Simulation summary

At the r2SCAN+rVV10 level, Ca/Sn co-doped zinc-blende GaN (8.33% Ca and 8.33% Sn, as fractions of cation sites) (0 GPa, Ga40Ca4Sn4N48 quasirandom supercell, single configuration) shows an effective coordination number of N of 3.8 and a mean bond length of N of 1.969 Å. According to HSE06-D3(BJ)//r2SCAN+rVV10, the etch step *Ga + *AsH2 + HBr(g) → *Ga-Br + AsH3(g) (HBr turning AsH2 into AsH3; once the site has reacted with 1 HBr) on GaAs (110) slab with every top Ga bonded to one OH and every top As to one H (surface unit cell of 1.35 nm²) (remark: not checked against measurements; the surface is metastable, as it has a lower form) has a reaction energy (from the separated reactants to the separated products) of -0.17 eV. At the r2SCAN+rVV10 level, one Pb atom on suspended single-layer 1H-MoSe2 with a vacancy cluster of one Mo plus three nearest-neighbour Se atoms, cut from the top face (remark: this method missed its lab check) shows a binding energy (at its deepest site, against the free atom, positive if bound) of 3.12 eV, an energy relative to the free atom (at the transition state for passing through) of -1.97 eV, an energy relative to bulk Pb (at its deepest site) of -0.02 eV, an energy relative to bulk Pb (at the transition state for passing through) of 1.13 eV, an energy relative to an adatom on the pristine sheet (at its deepest site) of -2.07 eV and an energy relative to an adatom on the pristine sheet (at the transition state for passing through) of -0.91 eV. According to LAK on r2SCAN geometries, a Ga atom (neighbours O at 1.82, 1.83, 1.90 and 1.97 Å; nearest metal Ga at 2.82 Å; 1.86 Å from the defect) at an O vacancy (charge +2; the missing O was bonded to 1 In and 2 Ga; nearest metals Ga at 1.9 Å, Ga at 2.1 Å, In at 2.1 Å, In at 3.3 Å and Ga at 3.5 Å) in amorphous mixed oxide of indium, gallium and zinc in the atomic proportions 3:2:1 (remark: such values missed their lab check; a learned potential made the glass; includes a lasting rearrangement of the glass) has a quadrupole coupling C_Q of ⁷¹Ga of 24.5 MHz and a field-gradient asymmetry η of 0.33. According to RPBE//rev-vdW-DF2, the reaction Hf(cyclo[C(CH2)CHCHCHCH])* → Hf* + cyclo[C(CH2)CHCHCHCH]* on Si-terminated HfSi(210) (axes b < c < a) (remark: this method puts whole depositions too far uphill) has a reaction energy (each species adsorbed separately) of 2.04 eV. According to HSE06, N_O with added H near the a-SiO2/a-InGaZnO4 interface (a-InGaZnO4 side of interface 1, d = 6.5 Å) (remark: one site in one model; includes a wider rearrangement of the stack; an unsure charge correction; the passivant doesn't stay bonded at the defect; not checked against measurements) has a binding energy (positive if bound) relative to interstitial H 6.0 Å into the amorphous InGaZnO4 (Fermi level at the VBM of amorphous InGaZnO4) of 0.35 eV. At the HSE06 ΔSCF on r2SCAN+rVV10 geometries level, a surface O atom (bonded to Hf, and to Hf of the adsorbate; 0.7 Å above the adsorbate-free surface's top heavy atom) beside the adsorbed product of the step O-H* + (O)2Hf(NMe2)2* → (O)3Hf(NMe2)* + HNMe2 (earlier: Hf(NMe2)4 binds at O-H and loses NMe2 as HNMe2, then the grafted group loses NMe2 as HNMe2 to another O-H) on hydroxylated m-HfO2(001) slab with 7.6 bridge-bonded OH per nm² of surface (surface coverage 0.95 nm⁻²) (remark: its lab check passed, but had no case like this; the product may have lower forms) shows a core-level O 1s binding energy (from the vacuum level of the adsorbate-free surface, calibrated to one measured line) of 534.26 eV and a core-level O 1s binding-energy shift (relative to the substrate's own line) of -1.05 eV. At the HISS level, P on O's site in β-Ga2O3 [C2/m] (on the O site with 3 Ga neighbours at a mean 1.91 Å, net spin 1 μB at charge +2 and 0 μB at charge +1, in a metastable form at charge +1) (remark: one charge is never the lowest (negative U); such barriers missed their lab check, and real ones can be far lower) shows a classical capture barrier from the configuration-coordinate curves (electron capture at charge +2) of 0.37 eV and a Marcus capture barrier (electron capture at charge +2) of 0.33 eV.